Computed values

formula; theory; remark; segregation energy from the energetically most favorable site in bulk silver (negative if exothermic) [eV]
diffusion of H along the Σ11 (113)[1-10] symmetric tilt GB in fcc Ag; RPBE; the same calculation in r2SCAN missed its lab check; -0.06